First-principles data

Calculations on Ti2Tc2O11 in R-3m with r2SCAN+rVV10 yield a ρ_calc of 3.49 g cm⁻³, a signed distance to the hull of all other phases (positive above) of -2 meV atom⁻¹ and an E_coh per atom of 5.82 eV/atom.

Calculations on Hf7Pt8AlGe8 in F-43m with r2SCAN meta-GGA yield a ρ_calc of 12.39 g cm⁻³, a signed distance to the hull of all other phases (positive above) of 40 meV atom⁻¹, an E_coh per atom of 6.18 eV/atom and a DOS at the Fermi level of 0.25 per eV per atom.

Calculations on K2TiSeS2 in C2/c with r2SCAN+rVV10 yield a ρ_calc of 2.67 g cm⁻³, a signed distance to the hull of all other phases (positive above) of 60 meV atom⁻¹ and an E_coh per atom of 4.11 eV/atom.

Calculations on ordered LaAs0.5P0.5 in R-3m with r2SCAN+rVV10 yield a ρ_calc of 5.58 g cm⁻³, a signed distance to the hull of all other phases (positive above) of 2 meV atom⁻¹, an E_coh per atom of 5.59 eV/atom and a DOS at the Fermi level of 0.02 per eV per atom.

With r2SCAN meta-GGA, we obtain for Sc2TiN3 in C2/m a ρ_calc of 4.69 g cm⁻³, a signed distance to the hull of all other phases (positive above) of 4 meV atom⁻¹, an E_coh per atom of 6.62 eV/atom and a DOS at the Fermi level of 0.24 per eV per atom.

Calculations on Zr5HgC4 in P-3m1 with r2SCAN meta-GGA yield a ρ_calc of 7.71 g cm⁻³, a signed distance to the hull of all other phases (positive above) of 38 meV atom⁻¹, an E_coh per atom of 6.80 eV/atom and a DOS at the Fermi level of 0.29 per eV per atom.

With r2SCAN+rVV10, we obtain for PbZn2Re2TeO14 in P-31c a ρ_calc of 6.36 g cm⁻³, a signed distance to the hull of all other phases (positive above) of 76 meV atom⁻¹ and an E_coh per atom of 4.71 eV/atom.

Calculations on Ca2HfZrN4 in P2/m with r2SCAN meta-GGA yield a ρ_calc of 6.42 g cm⁻³, a signed distance to the hull of all other phases (positive above) of 1 meV atom⁻¹ and an E_coh per atom of 6.21 eV/atom.

Calculations on ZnSnTeO6 in P312 with r2SCAN meta-GGA yield a ρ_calc of 6.43 g cm⁻³ and an E_coh per atom of 4.07 eV/atom.

Calculations on BiGe5Se6 in P2_1/m with rev-vdW-DF2 yield a ρ_calc of 6.01 g cm⁻³, a signed distance to the hull of all other phases (positive above) of 56 meV atom⁻¹ and a DOS at the Fermi level of 0.25 per eV per atom.

With r2SCAN+rVV10, we obtain for Sr10Sb2Te7 in I-4m2 a ρ_calc of 4.67 g cm⁻³, a signed distance to the hull of all other phases (positive above) of 36 meV atom⁻¹ and an E_coh per atom of 4.04 eV/atom.

Calculations on TlBiSi2O6 in C2/c with r2SCAN meta-GGA yield a ρ_calc of 6.62 g cm⁻³, a signed distance to the hull of all other phases (positive above) of 93 meV atom⁻¹ and an E_coh per atom of 5.29 eV/atom.

Calculations on WONF in Pnma with r2SCAN+rVV10 yield a ρ_calc of 7.51 g cm⁻³, a signed distance to the hull of all other phases (positive above) of 240 meV atom⁻¹ and an E_coh per atom of 5.84 eV/atom.

With DFT (PBEsol), we obtain for Ba5Sb4Te3 in P-3m1 a ρ_calc of 5.58 g cm⁻³, a signed distance to the hull of all other phases (positive above) of 46 meV atom⁻¹ and a DOS at the Fermi level of 0.12 per eV per atom.

With r2SCAN meta-GGA, we obtain for TaRe2C in I4/mmm a ρ_calc of 17.80 g cm⁻³, a signed distance to the hull of all other phases (positive above) of 126 meV atom⁻¹, an E_coh per atom of 7.82 eV/atom and a DOS at the Fermi level of 0.51 per eV per atom.

With r2SCAN+U+rVV10, we obtain for Mn23V2O50 in R-3 a ρ_calc of 3.92 g cm⁻³ and a signed distance to the hull of all other phases (positive above) of 97 meV atom⁻¹.

Calculations on GeMoO4 in P21/c with r2SCAN+U yield a ρ_calc of 6.18 g cm⁻³ and a signed distance to the hull of all other phases (positive above) of 22 meV atom⁻¹.

With r2SCAN meta-GGA, we obtain for BaTi4O9 in Pmmn a ρ_calc of 4.50 g cm⁻³, a signed distance to the hull of all other phases (positive above) of 9 meV atom⁻¹ and an E_coh per atom of 6.67 eV/atom. When it is measured, the density is 4.522 g/cm³ (orthorhombic, calculated from X-ray cell).

With r2SCAN meta-GGA, we obtain for face-centered cubic Pt a ρ_calc of 21.18 g cm⁻³, an E_coh per atom of 5.68 eV/atom and a DOS at the Fermi level of 1.916 per eV per atom. Experimentally, it has a density of 21.5 g/cm³ (fc cubic, 293 K) and a cohesive energy of 565.4 kJ/mol.

With r2SCAN meta-GGA, we obtain for Ca(BF4)2 in I-4m2 a ρ_calc of 2.65 g cm⁻³, a signed distance to the hull of all other phases (positive above) of 25 meV atom⁻¹ and an E_coh per atom of 5.39 eV/atom.

Calculations on Mg6GeSe8 in Fm-3m with r2SCAN+rVV10 yield a ρ_calc of 4.41 g cm⁻³, a signed distance to the hull of all other phases (positive above) of 49 meV atom⁻¹ and an E_coh per atom of 3.64 eV/atom.

Calculations on SrBeI4 in I4_1/amd with r2SCAN+rVV10 yield a ρ_calc of 4.29 g cm⁻³, a signed distance to the hull of all other phases (positive above) of 53 meV atom⁻¹ and an E_coh per atom of 3.19 eV/atom.

With r2SCAN+rVV10, we obtain for ordered Sr0.5Ca0.5HfO3 in Pmn2_1 a ρ_calc of 7.37 g cm⁻³ and an E_coh per atom of 7.17 eV/atom.

With r2SCAN+U, we obtain for Cu2Mn3(AsO4)3 in C2/c a ρ_calc of 4.63 g cm⁻³ and a signed distance to the hull of all other phases (positive above) of -17 meV atom⁻¹.

With r2SCAN+U, we obtain for rutile (TiO2) a ρ_calc of 4.23 g cm⁻³ and a signed distance to the hull of all other phases (positive above) of 8 meV atom⁻¹. As measured, TiO2 (P42/mnm) has a density of 4.25 g/cm³ (rutile, from X-ray cell).

Calculations on Pt2Ag3 in R-3m with r2SCAN meta-GGA yield a ρ_calc of 14.65 g cm⁻³, a signed distance to the hull of all other phases (positive above) of 1 meV atom⁻¹, an E_coh per atom of 4.06 eV/atom and a DOS at the Fermi level of 0.37 per eV per atom.

With DFT (PBEsol), we obtain for RbNaDy2O4 in P63/mmc a ρ_calc of 6.78 g cm⁻³.

With r2SCAN+rVV10, we obtain for Ge5As2Te8 in P-3m1 a ρ_calc of 6.33 g cm⁻³, a signed distance to the hull of all other phases (positive above) of 37 meV atom⁻¹ and an E_coh per atom of 3.11 eV/atom. Experimentally, it has a density of 6.2 g/cm³ (trigonal, direct measurement).

Calculations on Sc4In2O in I4/mmm with r2SCAN meta-GGA yield a ρ_calc of 4.93 g cm⁻³, a signed distance to the hull of all other phases (positive above) of 54 meV atom⁻¹, an E_coh per atom of 4.65 eV/atom and a DOS at the Fermi level of 0.19 per eV per atom.

With r2SCAN meta-GGA, we obtain for Fe3Au2Al2 in I4/mmm a ρ_calc of 10.47 g cm⁻³, a signed distance to the hull of all other phases (positive above) of 164 meV atom⁻¹, an E_coh per atom of 4.09 eV/atom and a DOS at the Fermi level of 0.31 per eV per atom.

Calculations on Na2PtSe2 in Cmc2_1 with r2SCAN meta-GGA yield a ρ_calc of 5.91 g cm⁻³, a signed distance to the hull of all other phases (positive above) of -35 meV atom⁻¹ and an E_coh per atom of 3.55 eV/atom.

With r2SCAN+D3, we obtain for Sr2C in P4_2/mnm a ρ_calc of 3.48 g cm⁻³ and a DOS at the Fermi level of 0.486 per eV per atom.